Simulation summary

Q: What does r²SCAN on HSE06 geometries give for the complex formed by an interstitial lithium atom and a calcium atom occupying a hafnium lattice site in monoclinic HfO₂ (charge 0, spin 1/2, about C1 symmetry, nucleus: O with 3 Hf at 2.11 to 2.15 Å and 1 O at 2.29 Å, 2.29 Å from the atom with the most spin) (remark: this charge is never the stable one; in a test radical the isotropic part was over 25% off the all-electron value)?
A: The isotropic ¹⁷O hyperfine coupling a is -72.2 MHz and the axial ¹⁷O hyperfine coupling b (A∥ = a + 2b) is -61.4 MHz.

Task: estimate the DD-PBE0 on HSE06 geometries result for the complex formed by an interstitial hydrogen atom and a magnesium atom occupying an aluminum lattice site in theta-Al₂O₃ (charge +1, spin 1/2, on the Al site with 6 O at a mean 1.93 Å, about C1 symmetry, nucleus: O with 3 Al at 1.76 to 1.90 Å, 2.94 Å from the atom with the most spin) (remark: HSE06, which gave the structure, may spread the hole too far).
Answer: isotropic ¹⁷O hyperfine coupling a -6.18 MHz, axial ¹⁷O hyperfine coupling b (A∥ = a + 2b) -5.26 MHz, quadrupole coupling eQVzz/h of ¹⁷O 2.60 MHz and net spin on the atom (in its Voronoi cell) 0.027 electrons

Q: What does r²SCAN on HSE06 geometries give for a palladium atom occupying a zirconium lattice site in monoclinic O₂Zr in No. 14 (charge +2, spin 1, about C1 symmetry, nucleus: O with 4 Zr at 2.16 to 2.33 Å, 3.99 Å from the atom with the most spin) (remark: a lower, rearranged state exists; in a test radical the isotropic part was over 25% off the all-electron value)?
A: The isotropic ¹⁷O hyperfine coupling a is -3.68 MHz and the axial ¹⁷O hyperfine coupling b (A∥ = a + 2b) is -2.90 MHz.

Task: estimate the r²SCAN on HSE06 geometries result for the complex formed by a zinc atom occupying a gallium lattice site and a sulfur atom occupying an oxygen lattice site in β-Ga₂O₃ in No. 12 (charge 0, spin 1/2, on the Ga site with 4 O at a mean 1.84 Å and the O site with 3 Ga at a mean 1.91 Å, about Cs symmetry, nucleus: O with 3 Ga at 1.84 to 1.94 Å, 3.08 Å from the atom with the most spin, mean of 2 alike) (remark: this charge is never the stable one; in a test radical the isotropic part was over 25% off the all-electron value).
Answer: isotropic ¹⁷O hyperfine coupling a -5.48 MHz and axial ¹⁷O hyperfine coupling b (A∥ = a + 2b) -3.52 MHz